First-principles data

When Al2CuMn in P4/mmm is calculated with r²SCAN, the highest magnetic moment on any atom is 3.05 μ_B, the net magnetization is 0.00 T, the Fermi-level spin polarization magnitude is 0.00 % and the energetic preference for ferromagnetism over the lowest-lying alternative ordering is -22 meV per magnetic atom. When V3TiO9 in Cc is calculated with r²SCAN+U (remark: the magnetic order is undecided), the highest magnetic moment on any atom is 0.57 μ_B, the net magnetization is 0.058 T and the energetic preference for ferromagnetism over the lowest-lying alternative ordering is 1 meV per magnetic atom. When FeTaGe in Pnma is calculated with r²SCAN, the highest magnetic moment on any atom is 2.51 μ_B, the net magnetization is 0.00 T, the Fermi-level spin polarization magnitude is 0.00 % and the energetic preference for ferromagnetism over the lowest-lying alternative ordering is -43 meV per magnetic atom. When Cu3ScO6 in Cmmm is calculated with HSE06, the highest magnetic moment on any atom is 1.08 μ_B, the net magnetization is 0.00 T and the energetic preference for ferromagnetism over the lowest-lying alternative ordering is -19 meV per magnetic atom. When AlCo3Lu2 in R-3m is calculated with r²SCAN (remark: the magnetic order is undecided), the highest magnetic moment on any atom is 1.61 μ_B, the net magnetization is 0.48 T, the Fermi-level spin polarization magnitude is 28 % and the energetic preference for ferromagnetism over the lowest-lying alternative ordering is 2 meV per magnetic atom. When Ga2FeZr6 in P-62m is calculated with r²SCAN, the highest magnetic moment on any atom is 1.37 μ_B, the net magnetization is 0.00 T, the Fermi-level spin polarization magnitude is 0.00 % and the energetic preference for ferromagnetism over the lowest-lying alternative ordering is -11 meV per magnetic atom. We ran r²SCAN+U on Fe2TiO5 in C2/c and found that its highest magnetic moment on any atom is 3.84 μ_B, its net magnetization is 0.00 T and its energetic preference for ferromagnetism over the lowest-lying alternative ordering is -151 meV per magnetic atom. Measurements on FeCsF3 (6H, P63/mmc) find a saturation moment per atom of 0.262 μB. We ran r²SCAN+U on FeCsF3 in C2/c and found that its highest magnetic moment on any atom is 3.46 μ_B, its net magnetization is 0.19 T and its energetic preference for ferromagnetism over the lowest-lying alternative ordering is -18 meV per magnetic atom. When Sr4H7 in Pm is calculated with r²SCAN (remark: the magnetic order is undecided), the highest magnetic moment on any atom is 0.04 μ_B and the net magnetization is 0.06 T. When RuZnO4 in P2/c is calculated with r²SCAN, the highest magnetic moment on any atom is 0.80 μ_B, the net magnetization is 0.00 T and the energetic preference for ferromagnetism over the lowest-lying alternative ordering is -47 meV per magnetic atom. We ran r²SCAN on B2 MgSc in Pm-3m (remark: the magnetic order is undecided) and found that its highest magnetic moment on any atom is 0.19 μ_B, its net magnetization is 0.00 T, its Fermi-level spin polarization magnitude is 0.00 % and its energetic preference for ferromagnetism over the lowest-lying alternative ordering is -1 meV per magnetic atom. We ran HSE06 on Mg3MnS4 in P-43m and found that its highest magnetic moment on any atom is 4.34 μ_B, its net magnetization is 0.00 T and its energetic preference for ferromagnetism over the lowest-lying alternative ordering is -3 meV per magnetic atom.